Simulation summary

Compound  Space group  System  Functional  Remark  Result
the gas-phase dissociative ionization e⁻ + YCl3(C2H4) → YCl2(C2H4) + Cl⁺ + 2 e⁻  -  -  ωB97M-V//ωB97X-D3(BJ)  not checked against measurements  thermochemical threshold at 0 K 17.83 eV
isolated neutral Mg–V atom pair  -  lowest-energy spin-unrestricted solution found  scalar-relativistic r2SCAN  -  2M_S at R = 0.15 Å 3; 2M_S at R = 0.2 Å 3; 2M_S at R = 0.25 Å 3; 2M_S at R = 0.3 Å 3; 2M_S at R = 0.35 Å 1; 2M_S at R = 0.4 Å 1
Si(100)-(2×1), with one H on each dimer atom  -  Hf(NO3)4 adsorbed, 1.18 nm² cell  HSE06-D3(BJ)//r2SCAN+rVV10  not checked against measurements; a lower, reacted state exists  molecular ΔE_ads (negative for binding) -0.57 eV
gaseous RuF(OH)⁺  -  quartet, cation of: fluoro(hydroxo)ruthenium  PBE0-D3(BJ)//ωB97X-D3(BJ)  a ground state's spin is unsure  E_el(doublet) − E_el(quartet) 0.27 eV; sextet–quartet electronic energy gap, E(sextet) − E(quartet) 0.22 eV
bixbyite Y2O3  -  Se_O  DD-RSH-CAM  this charge state isn't settled  shortest Se–Y bond length, q = 0 2.54 Å; displacement of Se from the lattice site in charge state 0 0.52 Å; shortest Se–Y bond length, q = -1 2.56 Å; displacement of Se from the lattice site in charge state -1 0.51 Å; shortest Se–Y bond length, q = -2 2.56 Å; displacement of Se from the lattice site in charge state -2 0.49 Å
wurtzite GaN with Sc on 16.7% of the cation sites, with the dopants filling adjacent basal planes in turn  -  stress-free, Ga40Sc8N48 cell, uniform polarization reversal through the layered hexagonal structure  HSE06 on r2SCAN+rVV10 geometries  -  computed band gap (at the transition state) 2.5 eV
a-Si3N4 with 4.3 NH2/nm² and 4.3 NH/nm²  -  reaction N-H* + ZrCp(NMe2)3 → N-Zr(NMe2)3* + CpH (ZrCp(NMe2)3 = (cyclopentadienyl)tris(dimethylamido)zirconium), at a gas pressure of 10 Pa, in a 1.16 nm² simulation cell  transition-state theory on ωB97M-V//r2SCAN+rVV10  r2SCAN+rVV10 missed its lab check on sticking probabilities; includes a surface proton's move; its edge-sharing tetrahedra may be unusually reactive; one patch of a glass that a learned potential made; the slab has a lower form; with estimated vibrations  base-10 logarithm of the per-site net rate in s⁻¹ at 150 °C, assuming no competing reactions -10.7; base-10 logarithm of the per-site net rate in s⁻¹ at 250 °C, assuming no competing reactions -9.5; base-10 logarithm of the per-site net rate in s⁻¹ at 350 °C, assuming no competing reactions -8.6; base-10 logarithm of the per-site net rate in s⁻¹ at 450 °C, assuming no competing reactions -8.0
gas-phase DI channel e⁻ + SiH2BrI → 2e⁻ + SiHBrI⁺ + H  -  -  CCSD(T)//ωB97X-D3(BJ)  not checked against measurements  thermochemical threshold at 0 K 11.22 eV
a-Ta2O5 slab with 4.7 surface OH per nm²  -  bis(acetylacetonato)dicarbonylruthenium adsorbed, at a gas pressure of 10 Pa, in a 1.27 nm² simulation cell  transition-state theory on rev-vdW-DF2//r2SCAN+rVV10  not checked against measurements; crowded by its periodic images; one patch of a glass that a learned potential made; the slab has a lower form  log10 of the equilibrium fractional coverage by the intact molecule at 250 °C, ignoring reactions -3.8
bare Cu(111) versus amorphous SiO2 with 4.1 OH per nm²  -  initial uptake of tetrakis(dimethylamido)hafnium after the inhibitor pivalic acid (100 Pa; a layer with a one-molecule gap in each cell wherever it stays), precursor at 10 Pa  transition-state theory on r2SCAN+rVV10 (no better than guessing on published processes)  this method missed its lab check on sticking probabilities; first steps on ideal surfaces, not a film's selectivity; one patch of a glass that a learned potential made; the limits are for a further step that takes 1 s or no time; the slab has a lower form; this approach missed its lab check on selectivity; uptake on Cu(111) is rough; uptake on SiO2 is rough  lower bound on log10(r_uptake on Cu(111) / r_uptake on SiO2) at 150 °C -4.0; upper estimate of log10 of the uptake rate on Cu(111) relative to SiO2 at 150 °C 3.1
the first intermediate in the aqueous cleavage of the Ge-O bond of Ge(OH)3-OGe(OH)3 (a cluster model of GeO2) by acid hydrolysis with H3O⁺  -  3 further explicit waters, etchant at 1 mol/L, associative path; at this point: adduct  ωB97M-V/SMD//B3LYP-D4  -  Wiberg bond index (WBI) for the Ge-O bond to the departing group 0.71; IAO charge on the central Ge atom 1.75 e; IAO charge on the leaving O -0.93 e
4H-SiC (P63mc) with Ga on 2.78% of the C sites (1.3×10²¹ cm⁻³)  -  periodic array of neutral dopants, site beside 4 Si (hexagonal), at the undoped r2SCAN lattice, site symmetry 3m, no spin-orbit coupling  r²SCAN  not checked against measurements; another form is close in energy, and other methods may prefer it; the valence band edge is ill-defined  computed mean energy of the minority-spin Ga p level in the gap (above the valence band edge) 0.97 eV; computed bottom of the minority-spin Ga p level in the gap (above the valence band edge) 0.47 eV; computed top of the minority-spin Ga p level in the gap (above the valence band edge) 1.64 eV; filling of the minority-spin Ga p level in the gap 69 %; share on Ga of the minority-spin Ga p level in the gap 31 %
clean p(2×2)-reconstructed Ge(100) surface with asymmetric (buckled) dimers after uptake of 3.1 HBr/nm²  -  reaction HBr(g) → HBr(surface, split or whole), lateral cell area of 1.28 nm²  rev-vdW-DF2//r2SCAN+rVV10  r2SCAN+rVV10 missed its lab check on metals  mean reaction energy between zero coverage and this coverage -1.78 eV; interval-averaged reaction energy (coverage from 1.6/nm² to the current coverage) -1.80 eV
Pd adatom on freestanding pristine 1H-WSe2 monolayer, biaxially stretched by 6%  -  -  rev-vdW-DF2 on r2SCAN+rVV10 geometries  not checked against measurements; assumes that the spin changes freely  barrier to cross the sheet from its landing position 1.57 eV
amorphous Ga-Zn oxide (Ga:Zn = 1:1)  -  Zn atom (bonded to 4 O; 3.98 Å from the defect) at interstitial H (charge -1; as H on metal; nearest metals Zn at 1.7 Å, Zn at 1.9 Å, Ga at 2.4 Å, Ga at 3.2 Å and Zn at 3.3 Å)  r²SCAN  not checked against measurements; a learned potential made the glass; usually not the lowest form at this charge; without the cell's charged background, about 0.2 eV higher per unit of positive charge; with the core hole its sign may differ  Zn 1s binding energy shift in the initial-state approximation, relative to the Zn mean in the pristine film 0.08 eV; defect-induced initial-state shift in the Zn 1s binding energy of the same atom 0.10 eV
a-InGaZnO4 (low density, 5.24 g/cc)  -  In atom (with a share of the trapped electrons; neighbours O at 2.12, 2.15 and 2.23 Å; nearest metal Ga at 2.72 Å; 3.9 Å from the defect) at an O vacancy holding one H (charge -1; as H on metal; the missing O was bonded to 2 In and 1 Ga; nearest metals Ga at 1.8 Å, In at 2.2 Å, In at 2.5 Å, Ga at 3.2 Å and In at 3.5 Å)  r²SCAN  a learned potential made the glass; metals trap two of the electrons, and in HSE06 such forms are almost never as stable as charge +1; includes a lasting rearrangement of the glass  increase in s-electron count within the atomic sphere relative to the same atom without the defect 0.14
the aqueous oxidation of the Si-Si bond of Si(SiH3)(OH)2-SiH3 (a cluster model of silicon) by H2O2 with F⁻  -  3 further explicit waters, etchant at 1 mol/L, its parts already together, multistep oxidation  ωB97M-V/SMD//B3LYP-D4  this method missed its lab check  reactant complex (RC) electronic energy relative to infinitely separated reactants -51.1 kJ/mol; E_elec rel. to isolated reactants (TS1, Si-O formation/H transfer) -2.7 kJ/mol; ΔE_el(separated reactants → intermediate adduct) -7.5 kJ/mol; electronic energy of the second transition state relative to the separated reactants (Si-O forms, Si-Si breaks, O-O breaks and 2 H transfers) 12.5 kJ/mol; electronic energy of the post-reaction complex with respect to the separated reactants -603.9 kJ/mol
tetragonal (P42/nmc) Hf0.5Zr0.5O2 with Sc on 12.5% of the cation sites and Nb on 12.5% of the cation sites  -  stress-free, one quasi-random Hf12Zr12Sc4Nb4O64 cell  r²SCAN  the same calculation in r2SCAN+rVV10 missed its lab check  mean static k value at fixed strain 49.0; minimum principal value of the static relative permittivity tensor at fixed strain 19.3; intermediate principal value of the clamped static dielectric tensor 49.9; largest principal static ε_r at constant strain 77.9
CH3C(C)CHC(CH3)CH2O* dissociation to CH3C(C)CHC(CH3)CHO* + H* at the (10-11) surface of ruthenium  -  -  RPBE//rev-vdW-DF2  -  forward barrier E_a,fwd, referenced to the adsorbed reactant 0.57 eV
amorphous Ga2O3 (a-Ga2O3)  -  O atom (bonded to 3 Ga; 2.42 Å from the defect) at interstitial H (charge +1; as a hydroxyl; nearest metals Ga at 2.5 Å, Ga at 2.6 Å, Ga at 2.9 Å, Ga at 3.0 Å and Ga at 3.3 Å)  HSE06 on r2SCAN geometries  such values missed their lab check; a learned potential made the glass  ¹⁷O QCC (C_Q) 5.49 MHz
HfO2 with the tetragonal P42/nmc structure  -  epitaxially strained to the (001) plane of the polar phase at 0% biaxial strain, in its own lowest-energy orientation  HSE06 on r2SCAN+rVV10 geometries  not checked against measurements  computed band gap 6.4 eV
one Se atom on free-standing pristine monolayer h-BN  -  -  RPBE-D3(0) on r2SCAN+rVV10 geometries  r2SCAN+rVV10 missed the one such barrier measured; bonds of the sheet break open; partly strain, at r2SCAN+rVV10's lattice constant  energy of the penetration transition state with respect to the isolated atom 6.63 eV
Hf0.5Zr0.5O2:La (Pca2₁, 6.25% cation-site substitution, 1.56% of O sites vacant for charge balance)  -  coherent with the (001) plane of the polar phase at -3% biaxial strain, in its own most stable orientation, one SQS supercell (Hf15Zr15La2O63)  DFT-LDA  not checked against measurements  total energy difference with respect to the Pca2_1 ferroelectric film -56.7 meV per formula unit
gas-phase dissociation PCl2(NEt2)⁻ → PCl2 + NEt2⁻  -  -  ωB97M-V//ωB97X-D3(BJ)  not checked against measurements  dissociation energy at 0 K 3.24 eV
a layer of atomic O on the Al/Ir-terminated IrAl(110) surface  -  9.8 O atoms/nm²  r2SCAN+rVV10 on rescaled rev-vdW-DF2 geometries  the same calculation in rev-vdW-DF2 missed its lab check on pure metals  mean adsorption energy per O atom (O taken from gaseous H2O minus H2, negative if exothermic) -0.52 eV
a-InZnO (In:Zn = 1:2)  -  O atom (bonded to 1 In and 3 Zn; 2.96 Å from the defect) at an O vacancy holding two H (charge +2; as one H on metal and a hydroxyl; the missing O was bonded to 2 In and 2 Zn; nearest metals Zn at 2.0 Å, In at 2.1 Å, In at 2.6 Å, Zn at 3.0 Å and Zn at 3.0 Å)  LAK on r2SCAN geometries  such values missed their lab check; a learned potential made the glass  ¹⁷O QCC (C_Q) -2.07 MHz
rutile SnO2  P42/mnm  Mg_i, at the energy minimum of the migration path  HSE  not checked against measurements  relaxation volume at charge +2, Fermi level at the top of the valence band 8.3 Å³; Ω_rel for q = +2 with E_F at the conduction-band minimum 26.0 Å³
the gas-phase dissociative electron attachment e⁻ + RuOBr2 → RuOBr⁻ + Br  -  -  r2SCAN-D4//ωB97X-D3(BJ)  not checked against measurements; a ground state's spin is unsure  thermochemical threshold at 0 K 0.74 eV
the gas-phase dissociative electron attachment e⁻ + OF → O + F⁻  -  -  ωB97M-V//ωB97X-D3(BJ)  not checked against measurements  thermochemical threshold at 0 K -1.05 eV
amorphous indium gallium zinc oxide with an atomic ratio of In:Ga:Zn = 1:1:2  -  O atom (bonded to 1 In, 1 Ga and 1 Zn at 1.89 to 2.08 Å), quenched, defect-free, sample ID 5  r2SCAN with semicore states  such values missed their lab check; a learned potential made the glass; the sign means little, as η is near 1  ¹⁷O QCC (C_Q) 4.21 MHz
Σ7 (321)[-111] symmetric tilt grain boundary in bcc W  -  cutoff 520 eV, 60-site bicrystal, shortest transverse dimension 5.5 Å, GBs spaced 13 Å, strained in tension along the normal at 0 K with transverse lattice vectors frozen  RPBE  not checked against measurements; usually a few % past an instability  ideal strength in tension, taken as the highest normal stress 28.9 GPa
protolytic elimination of CH3CHCH2 from Rh(CH2CHCH2)(CO)2 + HI to form RhI(CO)2 in the gas phase  -  -  transition-state theory with Eckart tunneling on PBE0-D3(BJ)//ωB97X-D3(BJ)  the same calculation in ωB97M-V missed its lab check on rates  base-10 logarithm of the limiting high-pressure rate constant k_∞ in cm³ molecule⁻¹ s⁻¹ at 100 °C -16.3; base-10 logarithm of the limiting high-pressure rate constant k_∞ in cm³ molecule⁻¹ s⁻¹ at 200 °C -15.8; base-10 logarithm of the limiting high-pressure rate constant k_∞ in cm³ molecule⁻¹ s⁻¹ at 300 °C -15.5; base-10 logarithm of the limiting high-pressure rate constant k_∞ in cm³ molecule⁻¹ s⁻¹ at 400 °C -15.2